compound  space group  case  functional  remark  workfunction [eV]
TiHf<sub>3</sub>S<sub>5</sub>Se<sub>3</sub>  -  neutral V<sub>Se</sub> (site 1 of 3) in a sheet, 36-atom cell  PBEsol  doubtful  5.11
(100) Ga<sub>2</sub>Nb<sub>3</sub>Ti surface  #65  10.7 Å film  HSE06  -  3.99
(010) MoZrSi surface  #62  7.0 Å film  mBEEF  -  3.87
VHf<sub>2</sub>S<sub>2</sub>Se<sub>4</sub>  #8  sheet, 2 layers  r2SCAN+D3(BJ)  -  5.98
(0001) Ir<sub>3</sub>Sc<sub>4</sub> surface  #166  7.3 Å film  r2SCAN  -  2.79
(11-20) ZnRhSr<sub>2</sub> surface  #160  6.5 Å film  BLYP  -  1.67
MgPt5Ag2  I4/mmm  (100) surface, 9.8 Å film  r2SCAN  -  4.89
(110) Cu<sub>2</sub>Ag<sub>3</sub> surface  #139  7.9 Å film  r2SCAN  -  4.31
(110) Al<sub>2</sub>Cu<sub>4</sub>TiSc surface  #141  6.4 Å film  r2SCAN  -  4.09
(001) La<sub>2</sub>AsSe surface  #141  6.1 Å film  r2SCAN  doubtful  2.65
MgB<sub>2</sub>  -  (10-11) film, about 11 Å thick, with Sc for the outermost Mg  r2SCAN  -  3.71
IrCoCuAl  -  (110) film, about 8 Å thick, with Ru for the outermost Al  HSE03  doubtful  4.93